Computed values

Ce2OsRhAs2O2 (P-4m2) was studied in r²SCAN, where its magnetization equals 0.16 T and its spin polarization of the density of states at the Fermi level equals 56 %. 1L-Bi2Se3 supported on Pt (110) was studied in r²SCAN+rVV10 with HSE06 band edges (remark: the sheet didn't stay whole; this method failed a lab check: a barrier's change between two contacts, against spectra), where its electron barrier height equals -0.657 eV. A Sn dopant on a Bi site in α-Mo3Bi2O12 (Wyckoff 4e, fractional coordinates (0.09, 0.13, 0.42), defect formation energy minimized over allowed chemical potentials) was studied in r²SCAN with HSE06 band edges, where its defect formation energy of the +1 charge state for E_F at the valence band edge equals -0.46 eV. Within r²SCAN+SOC, Rh4FeTi3 (C2/m) is found to have a Fe orbital magnetic moment (spin quantization axis along [1 0 −3]) of 0.060 μB and a m_orb(Fe) for M ∥ b of 0.055 μB.